{"compound": "tetragonal CuAl6", "space_group": "I4/mmm", "system": "-1.5% biaxial strain in the (001) plane", "method": "SevenNet-0 (machine-learned potential)", "strain energy [meV per atom]": 2.531, "average in-plane stress (σxx + σyy)/2 (tensile > 0) [GPa]": -1.778}
{"compound": "monoclinic C8H12", "space_group": "C2/c", "system": "at 2 GPa", "method": "r2SCAN+D3(BJ)", "lowest Γ-point phonon frequency excluding acoustic modes (imaginary reported as negative) [1/cm]": 83.44}
{"compound": "tetragonal TaFeNi2", "space_group": "P4/mmm", "method": "MS1", "calculated band gap [eV]": 0.00}
{"compound": "trigonal NpH3", "space_group": "P-3m1", "system": "+3.6% biaxial strain in the (0001) plane", "method": "DFT (LDA)", "N(E) within ~0.4 eV of EF [states/eV per atom]": 1.378, "strain energy [meV per atom]": 16.39, "average in-plane stress (σxx + σyy)/2 (tensile > 0) [GPa]": 7.752}
{"compound": "VNiGe", "space_group": "P-62m", "method": "DFT (r2SCAN)", "magnetic moment per atom [μB/atom]": 0.57}
{"compound": "orthorhombic KVHFBr2", "space_group": "Pmmm", "method": "SevenNet-0 (machine-learned potential)", "remark": "without LO-TO splitting", "ω_max(Γ) [1/cm]": 1556}
{"compound": "Ta2AlC MAX phase", "space_group": "P63/mmc", "system": "at 15 GPa", "method": "hybrid DFT (HSE06)", "volume per atom [Å³ per atom]": 13.4}
{"compound": "orthorhombic CoCu2Al4", "space_group": "Cmmm", "method": "PET-OMat-S (machine-learned potential)", "bulk modulus [GPa]": 122}